{"compound": "WO3 in non-crystalline form", "system": "reaction W-O + NH3 → W-NH2 + H-O of one molecule with one W-O bond, at one 1.7 Å bond picked as typical, with the attacked W bonded to 5 O, and the leaving O to 1 W", "method": "r²SCAN+rVV10", "remark": "barely checked against measurements; a learned potential made the glass; its cells are open ones, with large voids; probably about 0.2 eV too low, to judge by coupled cluster on molecules; the search is unsure in glasses with a metal; the attacked bond doesn't fully break", "ΔE‡ (relative to the separated gas molecule and glass) [eV]": 0.62, "activation energy Ea from the lowest-energy pre-reaction state at the bond [eV]": 1.91}
{"compound": "Fe", "space_group": "Im-3m, cubic", "system": "cleavage fracture along a (110) sheet of H_i defects, 4.55 H per nm² or 1 per 4 primitive cells of the plane, neutral cell, cut between atomic planes 1.97 Å apart", "method": "r²SCAN on rescaled PBEsol geometries", "change in relaxed cleavage energy per hydrogen atom (energy of segregation from the crystal to the cleaved surface, negative means embrittlement) [eV]": -0.90, "change in relaxed work of separation ΔW_sep/W_sep,0 relative to the pure crystal [%]": -12.2}
{"compound": "ordered AlSb0.75As0.25", "space_group": "P-43m, cubic", "system": "Cr interstitial (Cr_i), an ordered alloy", "method": "DD-RSH-CAM", "remark": "a lower state may be missing; a charge may not be stable; this method missed its lab check on levels", "zero-phonon line (ZPL) for electron capture at q = +2 [eV]": 1.31, "structural relaxation energy after a defect of charge +2 captures an electron [eV]": 0.11, "mean phonon energy Eph for capture of an electron by the +2 charge state [meV]": 30, "lower limit of the Huang-Rhys parameter for electron capture at q = +2": 3.7, "classical CC-diagram barrier to nonradiative electron trapping by a defect of charge +2 [eV]": 3.28, "emission maximum assuming radiative electron capture by a center of charge +2 [eV]": 1.20}
{"compound": "amorphous In-Ga oxide (In:Ga = 3:1)", "system": "O atom (bonded to 3 In and 1 Ga; 3.09 Å from the defect) at an O vacancy holding one H (charge +1; as H on metal; the missing O was bonded to 3 In and 1 Ga; nearest metals In at 2.1 Å, In at 2.1 Å, Ga at 2.4 Å, In at 2.6 Å and In at 3.6 Å)", "method": "r²SCAN", "remark": "such values missed their lab check; a learned potential made the glass", "nuclear quadrupole coupling constant C_Q of ¹⁷O [MHz]": 2.74, "EFG asymmetry parameter η": 0.71}
{"compound": "MoSi2", "space_group": "I4/mmm, tetragonal", "system": "vacancy-assisted Sc migration, on Mo's site, paired with a vacancy of Mo", "method": "r²SCAN", "net atomic charge of Sc from Bader analysis, lowest-energy state [e]": 1.35, "local magnetic moment on Sc in the most stable configuration [μ_B]": 0, "relaxation volume Ω_rel of the lowest-energy state [Å3]": 3.9, "d_min(Sc-Si) in the lowest-energy configuration [Å]": 2.64, "d_min(Sc-Mo) in the lowest-energy configuration [Å]": 3.17}
{"compound": "W-doped Zn2SnO4 (P4122), 12.5% W_Sn, 1.5×10²¹ cm⁻³", "system": "periodic array of neutral dopants, at the undoped r2SCAN lattice, no spin-orbit coupling", "method": "TASK on r²SCAN geometries", "remark": "not checked against measurements", "theoretical Eg (undoped host) [eV]": 2.892}
{"compound": "α-Al2O3", "system": "Hf-N pair (Hf_Al–N_O), in its lowest form at each charge", "method": "HSE06", "remark": "not checked against measurements", "hydrostatic strain-induced shift in formation energy for charge state q = 0 at ΔV/V = -1.5% [meV]": 302, "hydrostatic strain-induced shift in formation energy for charge state q = 0 at ΔV/V = +1.5% [meV]": -292, "change in defect formation energy at -2% biaxial strain in the (001) plane for charge state 0 [meV]": 713, "change in defect formation energy at +2% biaxial strain in the (001) plane for charge state 0 [meV]": -659, "change in defect formation energy at -1% strain under uniaxial stress along [100] for charge state 0, most favorable orientation [meV]": 112, "change in defect formation energy at +1% strain under uniaxial stress along [100] for charge state 0, most favorable orientation [meV]": -125}
{"compound": "gas-phase dissociative ionization e⁻ + Te(OH)(OtBu) → Te(OtBu) + OH⁺ + 2 e⁻", "method": "CCSD(T)//ωB97X-D3(BJ)", "remark": "not checked against measurements", "Eth (thermochemical, 0 K) [eV]": 15.84}
{"compound": "4H-SiC", "system": "complex formed by vanadium replacing Si and the C vacancy, 4H polytype, charge -2, spin 1/2, on the hexagonal site of C and the quasi-cubic site of Si, about Cs symmetry, nucleus: Si with 3 C at 1.92 to 1.96 Å and 1 V at 2.58 Å, 2.58 Å from the atom with the most spin, mean of 2 alike", "method": "r²SCAN on HSE06 geometries", "site spin magnetisation (Voronoi-cell integration) [electrons]": -0.042}
{"compound": "interstitial H near the HfSiO4/Si(001) interface", "system": "0.2 Å into the amorphous HfSiO4 from interface 1, the upper (001) face of Si against HfSiO4, bonded to 1 Si at charge +1, bonded to 1 Si at charge -1", "method": "r²SCAN", "remark": "one site in one model; one charge is only metastable; its rebonding leaves an atom further out short of a bond; not converged with the cell's size; the same calculation in HSE06 missed its lab check", "(+1/0) charge transition level above the Si VBM [eV]": 1.60}
{"compound": "Ni substituted for Al at the (211) twin boundary of the θ phase CuAl2", "system": "1.36 solute atoms per nm²", "method": "PBEsol + Landauer transport", "remark": "the same calculation in r2SCAN missed its lab check on pure metals' clean boundaries; may include another fault beside the boundary; may not be converged", "increase in resistance-area product over the clean boundary [fΩ m²]": 0.045, "ASR (area-specific resistance) [fΩ m²]": 0.912, "mean electron reflection probability [%]": 47.3, "G/A (Landauer) [×10¹⁵ S/m²]": 0.5193}
{"compound": "reaction Ru(C6H6)(chd)* → Ru(cyclo[CH2CHCHCHCHCH])(C6H6)* + H* on Al-terminated RuAl(100) precovered with 6.2 CH3 per nm²", "system": "1.61 nm² cell, chd: 1,3-cyclohexadiene", "method": "harmonic transition-state theory on optB88-vdW//rev-vdW-DF2", "remark": "the same calculation in rev-vdW-DF2 missed its lab check on clean surfaces' barriers; may be too fast, as any rise to the separated fragments isn't counted", "lg(k_fwd/s⁻¹) at 200 °C": 4.7, "lg(k_fwd/s⁻¹) at 300 °C": 6.1, "lg(k_fwd/s⁻¹) at 400 °C": 7.2}
{"compound": "complex of hydrogen with silicon-site platinum close to where Si4O5N2 meets (001)-oriented Si", "system": "3.4 Å into the Si from interface 1", "method": "HISS", "remark": "one site in one model; not checked against measurements", "H binding energy at fixed charge state q = +1 (free-atom reference, positive = bound) [eV]": 2.57, "H binding energy at fixed charge state q = 0 (free-atom reference, positive = bound) [eV]": 2.34, "H binding energy at fixed charge state q = -1 (free-atom reference, positive = bound) [eV]": 2.60, "H binding energy at fixed charge state q = -2 (free-atom reference, positive = bound) [eV]": 2.55, "binding energy relative to an isolated H atom with the Fermi level at the Si valence band maximum (positive = bound) [eV]": 2.57, "binding energy Eb with respect to a free H atom (EF at Si mid-gap, Eb > 0 if bound) [eV]": 2.34}
{"compound": "Ga2O3 in non-crystalline form", "system": "reaction Ga-O + NH3 → Ga-NH2 + H-O of one molecule with one Ga-O bond, at one 1.88 Å bond picked as typical, with the attacked Ga bonded to 4 O, and the leaving O to 3 Ga at angles of 123° and 136° to the bond", "method": "transition-state theory on r²SCAN+rVV10", "remark": "not checked against measurements; a learned potential made the glass; other bonds change too; may be several orders of magnitude too high; the search is unsure in glasses with a metal; the attacked bond doesn't fully break; no tunnelling or back reaction", "log10 per-bond rate (s⁻¹, equilibrated with 1 bar of gas, 25 °C)": -28.9}
{"compound": "non-crystalline sp² BN", "system": "reaction B-N + HCl → B-Cl + H-N of one molecule with one B-N bond, at one 1.44 Å bond picked for a low transition state, with the attacked B bonded to 3 N, and the leaving N to 3 B at angles of 106° and 112° to the bond", "method": "r²SCAN+rVV10", "remark": "the glass is a bond-switching model; the highest of 2 saddles", "theoretical HOMO–LUMO gap of the transition-state cell at Γ [eV]": 2.38}
{"compound": "clean W(110) surface", "system": "band of the skeletal bend at N bonded to two C and two W (mixed with the antisymmetric W-N stretch of N bonded to two C and two W; the 2nd highest in wavenumber of 3 such; one mode per cell) at the reacting site after the step SiMe3(NMe2) → SiMe3* + NMe2*, 1.1 nm² cell", "method": "r²SCAN+rVV10", "remark": "such values missed their lab check in r2SCAN+rVV10; the product may have lower forms", "band position (harmonic approximation) [cm⁻¹]": 392, "harmonic frequency ω of the deuterated analog (D for H) [cm⁻¹]": 349}
{"compound": "ferroelectric orthorhombic HfO2", "system": "Al replacing Hf (Al_Hf), net spin 1 μB at charge 0 and 0 μB at charge -1", "method": "HSE06", "remark": "the same atoms are lower as another defect; such values missed their lab check", "effective vibrational energy ħΩ of the charge 0 state along the 0/-1 configuration coordinate [meV]": 27, "lattice relaxation energy in charge state -1, starting from the relaxed structure of charge state 0 [eV]": 1.50, "Huang–Rhys factor S for relaxation in charge state -1 from the geometry of charge state 0": 42, "effective vibrational energy ħΩ of the charge -1 state along the 0/-1 configuration coordinate [meV]": 31, "emission linewidth at 0 K for electron capture by the 0 charge state [eV]": 0.57}
{"compound": "amorphous In-Ga-Zn oxide (In:Ga:Zn = 1:3:2)", "system": "O atom (bonded to 1 In, 2 Ga and 1 Zn; 2.93 Å from the defect) at an O vacancy with one H 3.6 Å away (charge -1; as H on metal; the missing O was bonded to 1 Ga and 3 Zn; the metals nearest to the vacant site are Zn at 1.2 Å, Ga at 1.6 Å, Zn at 2.4 Å, Ga at 3.0 Å and Ga at 3.5 Å)", "method": "LAK on r²SCAN geometries", "remark": "such values missed their lab check; a learned potential made the glass; metals trap two of the electrons, and in HSE06 such forms are almost never as stable as charge +1", "nuclear quadrupole coupling constant C_Q of ¹⁷O [MHz]": -2.37}
{"compound": "Mg in place of one Ti atom 5.1 Å below the Si/Ti-terminated Ti5Si3(0001) surface", "method": "r²SCAN+rVV10 on rescaled rev-vdW-DF2 geometries", "remark": "the same calculation in rev-vdW-DF2 missed its lab check on pure metals; the slab may have a lower magnetic state", "formation energy of substitutional Mg on the Ti site (referenced to the elemental solids) [eV]": 1.47}
{"compound": "fluorinated monoclinic ZrO2(-111), with 18.0 F per nm²", "system": "ligand transfer F* + Si(CH3)3(NMe2) → NMe2* + SiF(CH3)3, which hands NMe2 to a top Zr atom (originally bonded to 5 F and 3 O), 1.33 nm² cell", "method": "ωB97M-V//r²SCAN+rVV10", "remark": "not checked against measurements; the starting site has a lower form; the surface is metastable, as it has a lower form", "reaction energy from the separated reactants to the separated products, in the surface's lowest form found [eV]": -0.07}
{"compound": "bare Pt(111)", "system": "reaction OMe* + H* → MeOH (ligand's removal by adsorbed hydrogen; following MeOH → OMe* + H*), 1.07 nm² cell", "method": "r²SCAN+rVV10", "remark": "its electronic state is in doubt", "Bader charge of the reacting O atom at the transition state [e]": -0.94, "Bader charge of the reacting H atom at the transition state [e]": 0.22}
{"compound": "a-In-Ga-O (cation ratio In:Ga = 1:2)", "system": "In atom (bonded to 5 O at 2.04 to 2.34 Å), defect-free, quenched sample 7", "method": "HSE06 on r²SCAN geometries", "remark": "such values missed their lab check, which had only other elements; a learned potential made the glass", "¹¹⁵In C_Q [MHz]": -304}
{"compound": "wurtzite ZnO with Na on 16.7% of the cation sites and Y on 16.7% of the cation sites", "system": "stress-free, one quasi-random Zn32Na8Y8O48 cell, single domain", "method": "PBEsol", "remark": "the same calculation in r2SCAN+rVV10 missed its lab check; functionals disagree widely", "d33,f (clamped film, along c) [pm/V]": 18.32}
{"compound": "alpha-quartz GeO2", "system": "H-H pair (H_i–H_i), charge +1, spin 1/2, about C1 symmetry, nucleus: O with 1 H at 0.98 Å and 2 Ge at 1.85 to 1.99 Å, 1.99 Å from the atom with the most spin", "method": "HSE06", "remark": "this charge is never the stable one", "¹⁷O principal hyperfine coupling constant (smallest in magnitude) [MHz]": -40.6, "intermediate-magnitude principal value of the ¹⁷O hyperfine tensor [MHz]": -40.8, "¹⁷O A-tensor eigenvalue of largest magnitude [MHz]": -53.2, "core-polarisation term of the isotropic ¹⁷O HFCC [MHz]": 2.32}
{"compound": "ferroelectric Pca2_1 Hf0.5Zr0.5O2(001) film sandwiched between O-terminated RuO2(100) electrodes under short-circuit conditions", "system": "8 cation planes thick, ordered alloy, rutile RuO2 strained to fit the film, abrupt single-domain model, polarization counted from cubic fluorite, with 1/2 N added for each outermost cation at its top interface, polarized toward the top interface", "method": "PBEsol on r²SCAN+rVV10 geometries", "remark": "not checked against measurements; an energy is sensitive to spin; the reference film became distorted at an interface; includes any change in the interface's reconstruction", "energy relative to the stoichiometric interface (N2 reference at 0 K, uncorrected) [eV per N added]": 1.24}
{"compound": "dissociation of adsorbed CH3CH2OH into CH2CH2OH* and H* on Rh(111) bearing 1.3 hexafluoroacetylacetonate per nm²", "system": "1.57 nm² cell, hfac: hexafluoroacetylacetonate", "method": "harmonic transition-state theory on optB88-vdW//rev-vdW-DF2", "remark": "the same calculation in rev-vdW-DF2 missed its lab check on clean surfaces' barriers; any barrier to entering the layer is left out", "log10 of the reactive sticking coefficient at 300 °C, neglecting site blocking by the layer": -0.1}
{"compound": "wurtzite GaN", "system": "Fe-N pair (Fe_Ga–N_i), charge -1, spin 3/2, about Cs symmetry, nucleus: Fe with 5 N at 1.91 to 2.10 Å, part of the defect and with the most spin", "method": "HSE06", "remark": "transition-metal guests' couplings missed their lab check; the orbital term is left out, and may be large", "⁵⁷Fe Fermi contact coupling [MHz]": -14.4, "⁵⁷Fe dipolar hyperfine parameter A_dip (A∥ = A_iso + 2A_dip) [MHz]": -7.47}
{"compound": "V_O in amorphous Ga-Zn-O (Ga:Zn = 1:5 at. ratio)", "system": "150-atom sample no. 6", "method": "r²SCAN + transition-state theory", "remark": "a learned potential made the glass; not checked against measurements; corrected for the glass's own relaxation", "activation energy of the defect diffusion coefficient, charge +2, 100–400 °C [eV]": 1.58, "log10 of the diffusion prefactor in cm²/s (charge +2, 100 to 400 °C)": 0.7}
{"compound": "a-Ga-Zn-O (cation ratio Ga:Zn = 1:1)", "system": "Zn atom (bonded to 4 O; 3.71 Å from the defect) at an O vacancy holding one H (charge +1; as H on metal; the missing O was bonded to 1 Ga and 3 Zn; nearest metals Zn at 1.9 Å, Zn at 1.9 Å, Ga at 2.0 Å, Zn at 2.4 Å and Zn at 3.7 Å)", "method": "HSE06 on r²SCAN geometries", "remark": "such values missed their lab check; a learned potential made the glass", "⁶⁷Zn NQCC (C_Q) [MHz]": 32.9}
{"compound": "amorphous In-Ga-Zn oxide (In:Ga:Zn = 2:1:3)", "system": "Ga atom (bonded to 4 O at 1.80 to 1.88 Å), defect-free, quenched sample 7", "method": "HSE06 on r²SCAN geometries", "remark": "such values missed their lab check; a learned potential made the glass", "⁷¹Ga quadrupole coupling C_Q (eQV_zz/h) [MHz]": -14.1}
{"compound": "InN (P63mc) at a doping level of 2.0×10²¹ cm⁻³ (6.25% substitution of In by Ge)", "system": "periodic array of neutral dopants, at the undoped r2SCAN lattice, no spin-orbit coupling", "method": "HSE06 on r²SCAN geometries", "remark": "this method missed its lab check", "m_opt,∥c (undoped host, RBA, matched electron concentration) [m_0]": 0.496, "m*_opt ⊥ c (undoped host, rigid bands, same n) [m_0]": 0.536}
{"compound": "gaseous Rh(NMe2)3", "system": "name: tris(dimethylamido)rhodium", "method": "binary-encounter-Bethe (BEB) theory on G0W0 levels//ωB97X-D3(BJ)", "remark": "not checked against measurements", "maximum total electron-impact ionization cross section [Å²]": 35.2, "energy of the electron-impact ionisation cross-section maximum [eV]": 72}